* Li2MnN2 in P-3m1: DFT-r2SCAN electric field gradient V_zz at Li 0.139 ×10²¹ V/m², EFG asymmetry parameter η at the Li site 0.03, Li quadrupolar coupling constant C_Q (absolute value) 0.135 MHz, highest Li NQR frequency 0.067 MHz, electric field gradient V_zz at Mn -0.22 ×10²¹ V/m², EFG asymmetry parameter η at the Mn site 0.01
* Chevrel-phase Mo6NdS8: DFT-r2SCAN small-sphere absorption in water over the 400–700 nm range 7.6 μm²/μm³, small-sphere absorption in water over the 700–1350 nm range 1.2 μm²/μm³